Calculated properties

* orthorhombic Ti$_{2}$Cr (space group No. 63), -2.4% uniaxial strain along [010]: LDA density of states within about 0.2 eV of the Fermi level 1.367 states/eV per atom
* L10 VIr (space group P4/mmm), +0.5% biaxial strain in the (100) plane: OFR2 density of states within about 0.2 eV of the Fermi level 1.083 states/eV per atom, mean Fermi velocity 4.436 10⁵ m/s, energy relative to the unstrained cell 1.126 meV/atom, mean in-plane stress, positive in tension 2.892 GPa
* B11 TiAg (space group No. 129): WC (remark: doubtful) density of states within about 0.2 eV of the Fermi level 0.590 states/eV per atom, mean Fermi velocity 2.399 10⁵ m/s
* tetragonal CuGeP$_{2}$ (space group No. 122), +2% biaxial strain in the (001) plane, other dimensions held: TASK density of states within about 0.2 eV of the Fermi level 0.497 states/eV per atom